| Formula | Space group | Theory | net magnetic moment μ [μB/atom] |
|---|---|---|---|
| Ti2ZnN | P63/mmc | r²SCAN | 0.0 |